## amorphous SiO2 with 4.1 OH per nm², reaction O-H* + NiCp2 → O-Ni(C5H5)* + CpH (NiCp2 = bis(cyclopentadienyl)nickel) at a full inhibitor layer of (dimethylamino)trimethylsilane (bound by SiMe3(NMe2) + H* → SiC3H9* + C2H7N; 2.8 per nm²), less one molecule per cell,, 1.45 nm² cell
r²SCAN+rVV10 results
remark: not checked against measurements; one patch of a glass that a learned potential made; the slab has a lower form
transition-state energy referenced to the reactants at infinite separation: 0.57 eV
activation energy from the adsorbed state: 1.25 eV
inhibitor-induced shift in transition-state energy (inhibited minus uninhibited surface, each at its best site): 0.36 eV
E(adsorbed products) − E(separated reactants): -0.25 eV
energy of the separated products relative to the separated reactants: 0.69 eV

## bare (100) face of TiN, MoCl5 adsorbed on a full inhibitor layer of benzaldehyde (bound by benzaldehyde → benzaldehyde*; 2.2 per nm²), 1.78 nm² cell, gas at 10 Pa
transition-state theory on rev-vdW-DF2//r²SCAN+rVV10 results
remark: not checked against measurements; with estimated vibrations
log10 of the equilibrium site occupancy (fraction of sites) by the intact molecule at 400 °C, neglecting reactions: 0.0

## hydroxylated monoclinic HfO2(-111), with 2.3 terminal OH and 2.3 bridging OH per nm², reaction O-[C3H9Si]* + Ru(EtCp)2 → O-Ru(EtCp)* + [C3H9Si]EtCp (Ru(EtCp)2 = bis(ethylcyclopentadienyl)ruthenium) at a full inhibitor layer of (dimethylamino)trimethylsilane (bound by SiMe3(NMe2) + H* → SiC3H9* + C2H7N; 3.1 per nm²), less one molecule per cell,, 1.31 nm² cell, gas at 10 Pa
transition-state theory on ωB97M-V//r²SCAN+rVV10 results
remark: not checked against measurements; from a constrained structure, not a true saddle; the reference layer relaxed to a lower form; with estimated vibrations
common logarithm of the forward reaction rate coefficient (per second, from the adsorbed state) at 250 °C: -33.8

## bare Cu(100), reaction Ru(tmm)(CO)3 → Ru(tmm)(CO)2* + CO* (Ru(tmm)(CO)3 = tricarbonyl(trimethylenemethane)ruthenium) at a full inhibitor layer of aniline (bound by aniline → C6H6N* + ½ H2; 3.9 per nm²), 1.01 nm² cell, gas at 10 Pa
transition-state theory on r²SCAN+rVV10 results
remark: not checked against measurements; a surface atom is drawn up, over an unknown barrier; from a constrained structure, not a true saddle; the product can fall back, so it assumes a further step that takes 1 s; with estimated vibrations
common logarithm of the net per-site reaction rate in s⁻¹ at 150 °C, competition from other reactions ignored: -35.9
common logarithm of the net per-site reaction rate in s⁻¹ at 250 °C, competition from other reactions ignored: -31.6
common logarithm of the net per-site reaction rate in s⁻¹ at 350 °C, competition from other reactions ignored: -28.5